DFT results

ordered Rb$_{0.4}$K$_{0.6}$Cl (space group C2/m, #12), biaxial ε$_{∥}$ = +1%, (001) plane by PBE0@PBE -> theoretical direct band gap 7.356 eV
BO$_{2}$N (space group Pmm2, #25) by GW (G₀W₀@PBE) -> theoretical direct band gap 3.178 eV